Calculated properties

NOF3 (R3m) by the Bethe-Salpeter equation for an X-ray absorption spectrum (on r2SCAN's bands) → cross-section at the first peak of the N K edge by the Bethe-Salpeter equation 18.55 Mb
(NO)(BF4) (P212121), element: N by the Bethe-Salpeter equation for an X-ray absorption spectrum (on r2SCAN's bands) → cross-section at the first peak of the N K edge by the Bethe-Salpeter equation 17.24 Mb